DFT results

Boron at the silicon position adjacent to a potassium interstitial in α-quartz O₂Si (charge +1, spin 1/2, about C1 symmetry, nucleus: Si with 4 O at 1.59 to 1.65 Å, 1.65 Å from the atom with the most spin) was studied in DD-PBE0 on HSE06 geometries, where its net spin on the atom (in its Voronoi cell) equals -0.004 electrons.
Within r2SCAN on HSE06 geometries, Mn on Hf's site in HfZrO4 [Pc] (polar orthorhombic phase, Hf and Zr in alternate (001) planes, charge 0, spin 3/2, about C1 symmetry, nucleus: Zr with 7 O at 2.03 to 2.31 Å, 3.38 Å from the atom with the most spin) is found to have a net spin on the atom (in its Voronoi cell) of 0.003 electrons.
A rhodium interstitial in 4H-CSi [P6₃mc] (4H polytype, charge +1, spin 1, about C3v symmetry, nucleus: Si with 4 C at 1.86 to 1.95 Å and 1 Rh at 2.57 Å, 2.57 Å from the atom with the most spin, mean of 3 alike) was studied in hybrid DFT (HSE06) (remark: the ground state is unsure), where its net spin on the atom (in its Voronoi cell) equals 0.009 electrons, its net s spin on the atom (in its PAW sphere) equals 0.003 electrons, its net p spin on the atom (in its PAW sphere) equals 0.006 electrons and its net d spin on the atom (in its PAW sphere) equals 0.001 electrons.
Within r2SCAN on HSE06 geometries, gallium at the tin position adjacent to indium at the tin position in rutile O₂Sn [P4₂/mnm] (charge -1, spin 1/2, about Cs symmetry, nucleus: Sn with 6 O at 2.02 to 2.10 Å, 3.77 Å from the atom with the most spin) is found to have a net spin on the atom (in its Voronoi cell) of -0.001 electrons.
Within DD-PBE0 on HSE06 geometries, a gallium antisite on the arsenic site adjacent to an arsenic vacancy in AsGa (charge +2, spin 1/2, about Cs symmetry, nucleus: Ga with 1 Ga at 2.45 Å and 3 As at 2.47 to 2.50 Å, 2.45 Å from the atom with the most spin) (remark: probably depends on the cell's size) is found to have a net spin on the atom (in its Voronoi cell) of 0.004 electrons.
Ni on Si's site in zinc-blende SiGe [F-43m] (an ordered alloy, charge +1, spin 1/2, about C3v symmetry, nucleus: Si with 4 Ge at 2.40 Å, 7.84 Å from the atom with the most spin, mean of 3 alike) was studied in DD-PBE0 on HSE06 geometries (remark: sensitive to the k-mesh), where its net spin on the atom (in its Voronoi cell) equals 0.010 electrons.
Technetium at the zirconium position in monoclinic O₂Zr (charge -3, spin 1, about C1 symmetry, nucleus: Zr with 7 O at 2.13 to 2.30 Å and 1 Tc at 2.71 Å, 2.71 Å from the atom with the most spin) was studied in DD-PBE0 on HSE06 geometries (remark: this charge is never the stable one; the ground state is unsure), where its net spin on the atom (in its Voronoi cell) equals -0.084 electrons.
Barium at the hafnium position adjacent to carbon at the oxygen position in monoclinic HfO₂ [P2₁/c] (charge +1, spin 1/2, on the O site with 3 Hf at a mean 2.08 Å, about C1 symmetry, nucleus: Hf with 7 O at 2.01 to 2.25 Å, 3.15 Å from the atom with the most spin) was studied in DD-PBE0 on HSE06 geometries (remark: this charge is never the stable one), where its net spin on the atom (in its Voronoi cell) equals 0.014 electrons.
Tin at the lanthanum position in hexagonal La₂O₃ [P3̄m1] (charge -2, spin 1/2, about C1 symmetry, nucleus: La with 7 O at 2.34 to 3.04 Å, 3.67 Å from the atom with the most spin) was studied in hybrid DFT (HSE06) (remark: this charge is never the stable one), where its net spin on the atom (in its Voronoi cell) equals 0.046 electrons, its net s spin on the atom (in its PAW sphere) equals 0.001 electrons, its net p spin on the atom (in its PAW sphere) equals 0.002 electrons, its net d spin on the atom (in its PAW sphere) equals 0.011 electrons and its net f spin on the atom (in its PAW sphere) equals 0.005 electrons.
Within hybrid DFT (HSE06), a gallium vacancy adjacent to a hydrogen interstitial in GaP (charge 0, spin 1, about C3v symmetry, nucleus: Ga with 4 P at 2.34 to 2.37 Å, 2.34 Å from the atom with the most spin, mean of 3 alike) is found to have a net spin on the atom (in its Voronoi cell) of 0.003 electrons, a net s spin on the atom (in its PAW sphere) of -0.003 electrons, a net p spin on the atom (in its PAW sphere) of -0.004 electrons and a net d spin on the atom (in its PAW sphere) of 0.007 electrons.
Technetium at the silicon position in β-N₄Si₃ (charge -2, spin 1/2, about C1 symmetry, nucleus: Si with 4 N at 1.64 to 1.77 Å, 2.94 Å from the atom with the most spin) was studied in hybrid DFT (HSE06), where its net spin on the atom (in its Voronoi cell) equals 0.005 electrons, its net s spin on the atom (in its PAW sphere) equals 0.002 electrons, its net p spin on the atom (in its PAW sphere) equals 0.002 electrons and its net d spin on the atom (in its PAW sphere) equals 0.001 electrons.
Cd on Ga's site next to Sn on Ga's site in wurtzite GaN [P63mc] (charge +1, spin 1/2, about Cs symmetry, nucleus: Sn with 4 N at 2.02 to 2.05 Å, part of the defect, 5.2 Å from the atom with the most spin) was studied in hybrid DFT (HSE06), where its net spin on the atom (in its Voronoi cell) equals 0.001 electrons, its net s spin on the atom (in its PAW sphere) equals -0.001 electrons, its net p spin on the atom (in its PAW sphere) equals 0.001 electrons, its net d spin on the atom (in its PAW sphere) equals 0.002 electrons and its net f spin on the atom (in its PAW sphere) equals 0.001 electrons.
Within PBEsol on HSE06 geometries, interstitial Re in diamond cubic Si [Fd-3m] (charge 0, spin 1/2, about D2 symmetry, nucleus: Si with 4 Si at 2.35 to 2.36 Å, 4.5 Å from the atom with the most spin, mean of 4 alike, the higher in axial coupling's size of 2 such) (remark: not a gapped ground state in this method) is found to have a net spin on the atom (in its Voronoi cell) of 0.007 electrons.
Within DD-PBE0 on HSE06 geometries, a cobalt interstitial in alpha-Al₂O₃ (charge +1, spin 1, about S6 symmetry, nucleus: Co with 6 O at 2.05 Å and 2 Al at 2.18 Å, part of the defect and with the most spin) is found to have a net spin on the atom (in its Voronoi cell) of 1.855 electrons.
Nitrogen at the oxygen position adjacent to phosphorus at the silicon position in zircon (O₄SiZr) (charge -1, spin 1/2, about C1 symmetry, nucleus: O with 1 Si at 1.61 Å and 2 Zr at 2.19 to 2.22 Å, 2.22 Å from the atom with the most spin) was studied in r2SCAN on HSE06 geometries (remark: this charge is never the stable one), where its net spin on the atom (in its Voronoi cell) equals 0.031 electrons.
A phosphorus antisite on the indium site in InP (charge +1, spin 1/2, about C3v symmetry, nucleus: P with 3 In at 2.56 to 2.57 Å and 1 P at 2.61 Å, with the most spin) was studied in hybrid DFT (HSE06) (remark: its structure isn't quite that of the measured centre), where its net spin on the atom (in its Voronoi cell) equals 0.366 electrons, its net s spin on the atom (in its PAW sphere) equals 0.038 electrons, its net p spin on the atom (in its PAW sphere) equals 0.176 electrons and its net d spin on the atom (in its PAW sphere) equals 0.002 electrons.
Within DD-PBE0 on HSE06 geometries, scandium at the hafnium position in HfO₄Si [I4₁/amd] (charge 0, spin 1/2, about C1 symmetry, nucleus: Si with 4 O at 1.59 to 1.67 Å, 1.67 Å from the atom with the most spin) (remark: a lower, rearranged state exists) is found to have a net spin on the atom (in its Voronoi cell) of -0.011 electrons.
Within DD-PBE0 on HSE06 geometries, iron at the gallium position adjacent to zinc at the gallium position in monoclinic Ga₂O₃ (charge +1, spin 3/2, on the Ga site with 4 O at a mean 1.84 Å and the Ga site with 6 O at a mean 2.00 Å, about C1 symmetry, nucleus: Fe with 6 O at 1.72 to 2.00 Å, part of the defect and with the most spin) (remark: the ground state is unsure) is found to have a net spin on the atom (in its Voronoi cell) of 2.796 electrons.
Osmium at the magnesium position in MgO (charge -1, spin 1/2, about D4h symmetry, nucleus: Os with 6 O at 2.19 to 2.43 Å, part of the defect and with the most spin) was studied in DD-PBE0 on HSE06 geometries, where its net spin on the atom (in its Voronoi cell) equals 0.740 electrons.
Within DD-PBE0 on HSE06 geometries, scandium at the aluminum position adjacent to an aluminum vacancy in AlN (charge -1, spin 1, about Cs symmetry, nucleus: Sc with 5 N at 1.96 to 2.73 Å, part of the defect, 4.32 Å from the atom with the most spin) is found to have a net spin on the atom (in its Voronoi cell) of 0.004 electrons.